Formula & Symmetry & Case & Method & Remark & Result \\
\hline
Pt_i in amorphous Ru₇₀Ta₃₀ & - & relaxed from the largest voids, mean over sites & r²SCAN & a learned potential made the glass & Bader charge of Pt (at rest) -1.11 e; Bader volume of Pt (at rest) 18.3 Å³; magnetic moment of Pt (at rest) 0 μB; distance from Pt to its nearest atom (at rest) 2.56 Å \\
Pt(111) surface with a 1/4 ML (2×2) oxygen overlayer in fcc hollow sites & - & surface Pt atom (bonded to 9 Pt, and to O of the adsorbate; 1.2 Å below the adsorbate-free surface's top heavy atom) beside reacted acetic acid (split into C2H3O (on O and Pt) and OH (on Pt)), coverage 0.94 per nm² & r²SCAN on r²SCAN+rVV10 geometries & other products may be lower & Bader charge of Pt (ground state) 0.20 e; Bader charge of Pt (with the core hole, counting its charge) 0.20 e \\
TaC & Fm-3m & added Pt atom, having taken the site of one C, which it pushed off & r²SCAN & - & Bader charge of Pt -1.19 e; magnetic moment of Pt 0 μB; relaxation volume 24.6 Å³; shortest Pt-C distance 2.03 Å; shortest Pt-Ta distance 2.49 Å \\
NbC & Fm-3m & Pt migration by the vacancy mechanism, on Nb's site, paired with a vacancy of Nb & r²SCAN & - & Bader charge of Pt (at the transition state) -0.01 e; magnetic moment of Pt (at the transition state) 0 μB; relaxation volume (at the transition state) 4.2 Å³; shortest Pt-C distance (at the transition state) 2.04 Å \\
N₂TaTi & I4₁/amd & additional atom of platinum, an ordered alloy, having taken the site of one N, which it pushed off & r²SCAN & - & Bader charge of Pt -1.47 e; magnetic moment of Pt 0 μB; relaxation volume 29.1 Å³; shortest Pt-Ti distance 2.38 Å; shortest Pt-Ta distance 2.45 Å; shortest Pt-N distance 2.72 Å \\